Crystal & Case & Functional & Ru-P distance in the transition state (breaking bond) [Å] & Magnitude of the transition state's imaginary frequency (rigid slab) [cm-1] & Net Bader charge on the adsorbate in the transition state [e] & Zero-point correction to the forward barrier [eV] \\
\hline
fragmentation of surface-bound RuH$_2$(PF$_3$)$_2$ into surface-bound RuH$_2$(PF$_3$) and PF$_3$ on aluminum-terminated RuAl(100) with 7.4 predeposited aluminum atoms per square nanometer & 1.07 nm² cell & rev-vdW-DF2 & 2.94 & 53 & -3.06 & -0.05 \\